Compound, Space group, Theory, Result
FrZn2F6, P-31m, r²SCAN, wavelength (dip in reflectance) 650 nm; reflectance (dip in reflectance) 11 %
Fe₂Mo₄Si₅, Ibam, r²SCAN, field gradient Vzz (Fe) 3.97 ×10²¹ V/m²; field gradient's asymmetry (Fe) 0.38
PaH₃F₉, Cc, r²SCAN+rVV10, other spins edge below the valence band top 0.03 eV; other spins edge above the conduction band bottom 2.71 eV
Pd₅Se₄, P2₁/c, r²SCAN, elastic constant (C11) 159 GPa; elastic constant (C12) 103 GPa; elastic constant (C13) 81.7 GPa; elastic constant (C22) 120 GPa; elastic constant (C23) 97.1 GPa; elastic constant (C33) 155 GPa
SrHfP₂O₈, C2/m, r²SCAN, shear modulus 43.9 GPa; Young's modulus 108 GPa; Poisson ratio 0.23; density 4.55 g/cm³; hydrostatic bulk modulus 59.2 GPa; universal anisotropy index 1.1
NiAgS₂, R3̄m, r²SCAN, colour CIELAB (L*) 68; colour CIELAB (a*) -3; colour CIELAB (b*) -5; colour CIELAB (C*) 6
HfNb3C4, Cmmm, r²SCAN, "electrons per atom (filled shells, Hf 5d) 2.9; electrons per atom (filled shells, Nb 4d) 3.8; electrons per atom (filled shells, C 2p) 3.3; band centre from the Fermi level (filled shells, C 2p) -4.24 eV"
Bi₂MoTi₅, I4/mmm, r²SCAN, calculated band gap with spin-orbit coupling 0.00 eV
Ti₇P₂S₂, Imm2, r²SCAN, states at the Fermi level per eV per atom of its element (Ti 3d) 0.75; states at the Fermi level per eV per atom of its element (P 3p) 0.063; states at the Fermi level per eV per atom of its element (S 3p) 0.035
V₂O₃F, Amm2, r²SCAN+U shifted to the HSE06 gap, refractive index at long wavelengths 2.49; electronic permittivity 6.20; refractive index at 589 nm 3.22; birefringence at long wavelengths 0.205; birefringence at 589 nm 0.420; onset of direct absorption at 1 per μm 2.12 eV
TiMg, Pmmn, r²SCAN, mean Bader charge (Ti) -0.71 e
AmK₄P₂S₈, Ibam, r²SCAN+rVV10, "electrons per atom (filled shells, K 3p) 6.0; band centre from the valence band top (filled shells, K 3p) -15.35 eV; electrons per atom (filled shells, Am 6d) 1.5; electrons per atom (filled shells, Am 5f) 6.9; band centre from the valence band top (filled shells, Am 5f) -0.16 eV; electrons per atom (filled shells, P 3p) 2.8"